Computed values

Q: What does r2SCAN+D3(BJ) give for Al2Se5 (C2/m)?
A: The minimum first-shell distance around Se is 2.334 angstrom and the first-shell Se bond distance (max.) is 2.669 angstrom.